First-principles data

| formula | space group | theory | mean density of states in a window of roughly ±0.2 eV centred on E_F [states/eV per atom] |
|---|---|---|---|
| PtWSe₄ | R3̄m | LDA | 0.235 |
| Au₃Ag₄ | Immm | MS-PBEl | 0.265 |